Calculated properties

Q: What does r2SCAN on HSE06 geometries give for interstitial Fe in wurtzite GaN (space group P63mc) (charge +1, spin 3/2, about C3v symmetry, nucleus: Ga with 4 N at 1.94 to 1.95 Å, 4.04 Å from the atom with the most spin, mean of 3 alike) (remark: the isotropic part lacks core polarization; in a test radical the isotropic part was over 25% off the all-electron value)?
A: The isotropic hyperfine parameter a(⁶⁹Ga) is 38.0 MHz and the ⁶⁹Ga anisotropic hyperfine parameter b (A∥ = a + 2b) is 1.71 MHz.